reaction NH* + O* → OH* + N* on Si-terminated CoSi2(111) precovered with 16.1 Si per nm², supercell area of 1.12 nm² by r2SCAN+rVV10//rev-vdW-DF2 (remark: not checked against measurements; the surface itself rearranges) => reaction energy (each species adsorbed separately) -0.23 eV